When a surface O atom (bonded to 2 Hf; accepting an H bond from O; 0.7 Å below the adsorbate-free surface's top heavy atom) beside reacted O3 (split into HO2 (with H from the slab, on Hf) and H2NO (with NH2 from the slab, with no bond to the surface)) on aminated monoclinic HfO2(001) (bridging NH2: 3.8 nm⁻², bridging OH: 3.8 nm⁻²) (adsorbed at a surface density of 0.95 × 10¹⁴ per cm²) is calculated with r²SCAN+rVV10 (remark: the surface is metastable, as it has a lower form; other products may be lower), the d_min(O–Hf) is 1.99 Å, the longest O–Hf bond length is 2.01 Å and the H···A hydrogen-bond length (accepted from O) is 1.59 Å.